First-principles data

| crystal | functional | remark | result |
|---|---|---|---|
| F-43m NiMnSb(100) on Pm-3m LuMg(100) | r²SCAN+rVV10 | - | interfacial work of separation 3.49 J/m^2; shortest interfacial contact distance 2.51 Å; contact potential difference Φ(NiMnSb) − Φ(LuMg) 0.554 eV |
| CoAl (110)/Te₂SO₇ (110) interface, coincidence cell 2 | r²SCAN+rVV10 | this method failed a lab check: work of separation | interfacial work of separation 1.59 J/m^2 |
| Sr₂Nb₅O₉ (001)/HfSiO₄ (110) interface | r²SCAN+rVV10 | this method failed a lab check: work of separation | interfacial work of separation 0.782 J/m^2 |
| WO₃ (001)/AgYTe₂ (001) interface | r²SCAN+rVV10 | - | interfacial work of separation 0.901 J/m^2; shortest interfacial contact distance 2.37 Å; interface dipole barrier 1.91 eV |
| Fm-3m Cu(111) on R-3m SmSI(0001) | r²SCAN+rVV10 | this method failed a lab check: work of separation | interfacial work of separation 0.353 J/m^2 |
| ZnTe (100)/Sr₃Ti₂O₇ (001) interface | r²SCAN+rVV10 | - | interfacial work of separation 0.757 J/m^2; shortest interfacial contact distance 1.92 Å; interface dipole barrier 2.62 eV |
| tetragonal PbTiO₃ (210)/Ba₂CaWO₆ (110) interface | r²SCAN+rVV10 | - | interfacial work of separation 1.82 J/m^2; shortest interfacial contact distance 1.83 Å; interface dipole barrier 2.00 eV |
| Mg₂GeO₄ (111)/Rb₂Te (111) interface | r²SCAN+rVV10 | - | interfacial work of separation 0.937 J/m^2; shortest interfacial contact distance 2.64 Å; interface dipole barrier 2.16 eV |
| Fm-3m Rb2Se(110) on F-43m AlAs(110) | r²SCAN+rVV10 | - | interfacial work of separation 0.726 J/m^2; shortest interfacial contact distance 2.40 Å; interface dipole barrier -2.79 eV |
| PtP₂ (110)/ScVO₄ (101) interface | r²SCAN+rVV10 | - | interfacial work of separation 0.608 J/m^2; shortest interfacial contact distance 1.68 Å; interface dipole barrier 1.06 eV |
| R-3m RbHoSe2(0001) on I-42m Cu2CdSnTe4(101) | r²SCAN+rVV10 | - | interfacial work of separation 0.360 J/m^2; shortest interfacial contact distance 3.55 Å; interface dipole barrier -2.94 eV |
| W (110) deposited on Sr-terminated SrHfO₃ (101) | r²SCAN+rVV10 | this method failed a lab check: a work of adhesion's change between two substrates | interfacial work of separation 1.19 J/m^2; work of adhesion (capped at twice the metal surface energy) 1.19 J/m^2; wetting angle 134 degrees |
| PtF₄ (100)/Ge (100) interface | r²SCAN+rVV10 | - | interfacial work of separation 3.26 J/m^2; shortest interfacial contact distance 1.70 Å; interface dipole barrier 5.34 eV |
| cubic ZrO₂ (111)/WS₂ (0001) interface | r²SCAN+rVV10 | - | interfacial work of separation 0.359 J/m^2; shortest interfacial contact distance 3.06 Å; interface dipole barrier 0.0736 eV |
| hexagonal C (0001)/CaCN₂ (011̄2) interface | r²SCAN+rVV10 | this method failed a lab check: work of separation | interfacial work of separation 0.323 J/m^2 |
| HfGe₂ (010)/TiN (100) interface | r²SCAN+rVV10 | - | interfacial work of separation 1.71 J/m^2; shortest interfacial contact distance 2.12 Å; contact potential difference Φ(HfGe₂) − Φ(TiN) 1.03 eV |